{"compound": "CuZnSn2O6", "space_group": "R3", "method": "TASK", "magnetic moment [μB per atom]": 0.10}
{"compound": "CsRb₃Au₂HCl", "space_group": "#6", "method": "HSE06", "mean distance from Cs to its 6 nearest neighbours [Å]": 3.495, "mean distance from Rb to its 6 nearest neighbours [Å]": 3.413}